DFT results

* gas-phase dissociative electron attachment e⁻ + ZnEt(OEt) → ZnEt⁻ + OEt: CCSD(T)//ωB97X-D3(BJ) (remark: not checked against measurements; a structure keeps a stray imaginary mode) thermochemical threshold at 0 K 3.05 eV